{"compound": "bare W(110) surface", "system": "surface W atom (bonded to 10 W, and to O and C of the adsorbate; 0.1 Å above the adsorbate-free surface's top heavy atom; one of 5 alike) beside the adsorbed product of the step W(CO)5* → W(CO)4* + CO* (earlier: W(CO)6 dissociates at its bond to CO), coverage = 0.88/nm2", "method": "PBEsol ΔSCF on r2SCAN+rVV10 geometries", "remark": "its lab check passed, but had no case like this; the product may have lower forms", "core-level W 4f7/2 binding energy (from the Fermi level, calibrated to one measured line) [eV]": 31.55, "core-level W 4f7/2 binding-energy shift (relative to the substrate's own line) [eV]": 0.16}